DFT results

a mean-field microkinetic model on optB88-vdW//rev-vdW-DF2 (worse than guessing on published processes) predicts that thermal ALD cycle RhCp(CO)2/purge/N2H4/purge for Rh growth on Rh(211) (doses: 10 Pa for 2 s then 100 Pa for 10 s, with 5 s purges) (remark: this model missed its lab check; every site acts as a step edge in the model; the precursor already loosens a ligand as it lands; the model has no sink for the precursor's carbon, so any that stays limits growth; no sign that the precursor is stable) has an upper edge of the ALD window within the scanned range of 50 to 400 °C of 400 °C.
HSE06-D3//r²SCAN+rVV10 predicts that BuSH adsorbed on bare Ge(100), with buckled dimers (p(2×2)) (coverage 0.78 per nm², intact) (remark: the same calculation in r2SCAN+rVV10 missed its lab check) has an adsorption energy (negative if bound) of -1.43 eV.
DFT (r2SCAN) gives the 11 non-hydroxyl O atoms (those within 4 Å of the defect) at interstitial H (charge +1; as a hydroxyl; nearest metals In at 2.4 Å, Ga at 2.7 Å, In at 2.7 Å, In at 2.8 Å and In at 2.9 Å) in a-InGaO (In:Ga = 3:1) (remark: not checked against measurements; a learned potential made the glass; without the cell's charged background, about 0.2 eV higher per unit of positive charge) a mean initial-state O 1s core-level shift (CLS) in binding energy vs. the same atoms without the defect of 0.15 eV.
DFT (r2SCAN) gives an O atom (bonded to 3 Ga at 1.84 to 1.95 Å) in non-crystalline Ga2O3 (defect-free, melt-quenched sample 1) (remark: such values missed their lab check; a learned potential made the glass) a NQCC C_Q for ¹⁷O of 5.59 MHz and a quadrupolar asymmetry of 0.46.
detailed balance with unit sticking on RPBE//rev-vdW-DF2 gives Hhfac adsorbed on Al-terminated θ-CuAl2(001) (Hhfac: hexafluoroacetylacetone (enol)) (remark: the same calculation in rev-vdW-DF2 missed its lab check on binding energies) a log₁₀ of the desorption rate coefficient in s⁻¹ at 200 °C of 4.7, a log₁₀ of the desorption rate coefficient in s⁻¹ at 300 °C of 7.2 and a log₁₀ of the desorption rate coefficient in s⁻¹ at 400 °C of 9.0.
r²SCAN+rVV10 gives an In atom (bonded to 3 C, and to O of the surface) of intact adsorbed InMe3 on Si(100)-(2×1):H,OH with one of each on every dimer and all OH along the same edge of the row (adsorbate coverage of 0.85 per nm²) a minimum bond distance r_min(In–C) of 2.17 Å, a max. In-C bond distance of 2.20 Å, a d(In–O_surf) of 2.36 Å and a z coordinate relative to the highest non-hydrogen atom of the slab without adsorbate of 1.9 Å.
DFT-PBEsol predicts that tetragonal Pt3Al (space group P4/mbm, #127) (after r2SCAN structural relaxation) has a ballistic conductance per unit area across the (001) plane of 0.408 ×10¹⁵ S/m², a ballistic conductance per unit area across the (100) plane of 0.543 ×10¹⁵ S/m², a ballistic conductance per unit area across the (110) plane of 0.546 ×10¹⁵ S/m², a ballistic conductance per unit area across the (101) plane of 0.525 ×10¹⁵ S/m² and a ballistic conductance per unit area across the (111) plane of 0.529 ×10¹⁵ S/m².
PBEsol ΔSCF on r²SCAN geometries gives an O atom (bonded to 1 Al at 1.87 Å and 3 Mo at 2.06 to 2.29 Å; 2.9 Å from the defect's centre; 1.4 Å outside the electrode's outer plane) at interstitial H (1.1 Å outside the electrode's outer plane) in a stack of amorphous Al2O3 sandwiched between Mo(110) electrodes with 6.2 additional O atoms/nm² (remark: atoms' shifts narrowly missed their lab check; one small model of the interface; the stack has a lower, rebuilt form; the shift's zero is unsure by a few tenths of an eV) a ΔBE(O 1s) vs. the defect-free a-Al2O3 average at 3–5.5 Å from the metal of -0.92 eV, an O 1s core-level shift in the initial-state approximation, referenced to the average over sites 3–5.5 Å from the metal in defect-free a-Al2O3 of 0.63 eV and a final-state contribution to the O 1s core-level shift relative to the average line 3 to 5.5 Å from the metal in defect-free amorphous Al2O3 of -1.55 eV.